DFT results

α-cristobalite SiO₂(101) with a single-silanol density of 4.9 nm⁻², band of the C-H stretch of CH3 bonded to N (mixed with the symmetric C-H stretch of CH3 bonded to N; the lower in wavenumber of 2 such; one mode per cell) at the reacting site after the step Zr-O-H* + Hf(NMe2)4 → Zr-O-Hf(NMe2)3* + HNMe2 (earlier: ZrCl4 binds at O-H and loses Cl as HCl, then H2O replaces the grafted group's Cl with OH, releasing HCl (three times)), 1.6 nm² supercell; r2SCAN+rVV10 (remark: the product may have lower forms); average length of the bonds undergoing the stretching vibration: 1.103 Å; Cartesian spring constant between the bonded atoms along the internuclear axis: 26.9 eV/Å²; weight of the assigned motion in the band: 73 %